First-principles data

r2SCAN+D3(BJ) gives Hf2NbS3Te3 (P3m1) (biaxially strained by -2% in the (0001) plane) a lattice constant a of 3.607 Å, a lattice constant c of 19.32 Å, a density of 7.086 g/cm³, a mean distance to the nearest neighbour of 2.652 Å, a shortest distance from Nb to its first shell of neighbours of 2.491 Å and a longest distance from Nb to its first shell of neighbours of 2.491 Å.
r2SCAN meta-GGA predicts that Pb2SnZnTe4 (P4/mmm) (at a pressure of 8 GPa) has a lattice constant a of 4.286 Å, a lattice constant c of 12.07 Å, a density of 8.306 g/cm³, a mean distance to the nearest neighbour of 2.940 Å, a shortest distance from Pb to its first shell of neighbours of 2.968 Å and a longest distance from Pb to its first shell of neighbours of 3.065 Å.
TPSS predicts that Co3Cu (P63/mmc) has a formation energy of 0.09 eV/atom.
vdW-DF3-opt2 gives Pb2Ge3C (Cm) (on the lattice of Sn2Ge3C) a density of states within about 0.2 eV of the Fermi level of 0.117 states/eV per atom.
r2SCAN meta-GGA predicts that BaAgNiAl5 (Imm2) has a density of 4.685 g/cm³, a mean distance to the nearest neighbour of 2.563 Å, a lattice constant a of 4.151 Å, a lattice constant b of 7.357 Å, a lattice constant c of 10.19 Å and a mean distance from the Ag site to its 7 nearest neighbours of 2.622 Å.
DFT (PBEsol) gives Co4Rh (I4/m) (at a pressure of 16 GPa) a lattice constant a of 5.496 Å, a lattice constant c of 3.471 Å, a density of 10.73 g/cm³, a mean distance to the nearest neighbour of 2.404 Å, a shortest distance from Rh to its first shell of neighbours of 2.465 Å and a longest distance from Rh to its first shell of neighbours of 2.470 Å.
DFT (PBEsol) gives MgCdMo2O8 (P2) (remark: doubtful) a hole mass (harmonic mean over directions) of 1.692 m_e.
SevenNet-l3i5 (machine-learned potential) gives HfWMn4 (F-43m) a formation energy of -0.16 eV/atom.
DFT (PBEsol) gives CsLiTeSe (P3m1) (remark: doubtful: the gap is so narrow that the bands may be crossed or inverted) a calculated smallest direct gap of 0.111 eV.
PET-MAD-S 1.6 (machine-learned potential) predicts that Sn4Ge2Se3Te3 (P2/m) (biaxially strained by -1% in the (001) plane) has a volume of 27.8 Å³/atom.
HSE06 hybrid DFT predicts that SnNb2O6 (C2/c) (-2.4% axial strain in the [100] direction) has a calculated smallest direct gap of 2.594 eV.
TPSS predicts that Ni3AuIn2 (P6/mmm) (biaxially strained by -2.4% in the (0001) plane) has a density of states within about 0.2 eV of the Fermi level of 0.784 states/eV per atom, an energy relative to the unstrained cell of 18.37 meV/atom and a mean in-plane stress, positive in tension of -7.466 GPa.
DFT (PBEsol) predicts that K2NaP (P63/mmc) has a density of 1.856 g/cm³, a mean distance to the nearest neighbour of 3.174 Å, a lattice constant a of 5.176 Å, a lattice constant c of 10.19 Å and a mean distance from the K site to its 11 nearest neighbours of 3.428 Å.
DFT-LDA predicts that BaRhRuSn2 (P4/nmm) has a calculated band gap of 0.00 eV.
DFT (PBEsol) predicts that Cd2Ge2Sb3P (C2) (on the lattice of Zn2Ge2Sb3P) (remark: doubtful: the gap is so narrow that the bands may be inverted) has a mean electron effective mass of 0.04 m_e.
DFT-LDA gives MgZn3Te4 (P-4m2) a volume of 28.0 Å³/atom.
HSE06 hybrid DFT gives MnPd3Co3Pt (P4mm) (constrained to the MnFe3Co3Pt lattice) (remark: doubtful: it relaxed to a cell whose proportions differ from the given one's by over 8%) a calculated band gap of 0.00 eV.
SevenNet-0 (machine-learned potential) gives Cu7Sb (Fm-3m) a lowest optical phonon at the zone centre (negative if imaginary) of 57.55 cm⁻¹.
r2SCAN meta-GGA predicts that Ag2HgSnS2Se2 (C2) (remark: doubtful) has a median energy of the optical transitions of 3.266 eV.
AM05 gives LiBrF6 (R-3m) a hole mass (harmonic mean over directions) of 1.394 m_e.
rev-vdW-DF2 gives TaTiVZrS8 (P2/m) a formation energy of -1.32 eV/atom.
rVV10 predicts that NbW3Se5Te3 (P3m1) (+3% axial strain in the [0001] direction) has a density of states within about 0.4 eV of the Fermi level of 0.299 states/eV per atom, an energy relative to the unstrained cell of 3.036 meV/atom and a uniaxial stress, positive in tension of 1.243 GPa.
DFT (PBEsol) gives Sn2Ge2SeSTe2 (Pm) (at a pressure of 3 GPa) a volume of 24.2 Å³/atom.
PET-OMat-S (machine-learned potential) gives Ta2WN3 (P-6) a shear modulus (Hill average) of 157.3 GPa, a Young's modulus (Hill average) of 405.7 GPa, an elastic constant C11 of 499.5 GPa, an elastic constant C12 of 250.8 GPa, an elastic constant C13 of 194.0 GPa and an elastic constant C33 of 621.9 GPa.
DFT (PBEsol) gives V6GaRh (Pm-3) a density of states within about 0.2 eV of the Fermi level of 1.118 states/eV per atom.
r2SCAN meta-GGA gives WPt4Ni3 (I4/mmm) a volume of 13.6 Å³/atom.
DFT-LDA gives GdSBr (P4/nmm) a largest spin moment on one atom of 6.868 μB.
HSE06 hybrid DFT gives YCuSTe (R-3m) a calculated band gap of 1.62 eV.
HSEsol gives SrCuGe (P63/mmc) a bulk modulus of 58 GPa.
B3LYP predicts that Ag2ZnSiSSe3 (Cm) (+2.4% biaxial strain in the (001) plane) has a calculated band gap of 2.13 eV.
rSCAN gives MgPbSnTe3 (P3m1) (uniaxial ε_[0001] = +3%, ε_⊥ = 0) a calculated smallest direct gap of 0.941 eV.
N12-SX gives Cu4ZnCdSi2S4Se4 (P1) (+1% uniaxial strain along [010]) a calculated smallest direct gap of 2.038 eV.